Calculated properties

At the r2SCAN level, orthorhombic ordered Hf0.5Ti0.5C in Pmmn (same cell size and shape as HfZrC2) shows a mean distance to the nearest neighbour of 2.306 Å and a mean distance from the Ti site to its 6 nearest neighbours of 2.315 Å.

According to r2SCAN, orthorhombic VCu in Cmmm (same cell size and shape as VIr) has a mean distance to the nearest neighbour of 2.459 Å and a mean distance from the Cu site to its 13 nearest neighbours of 2.732 Å.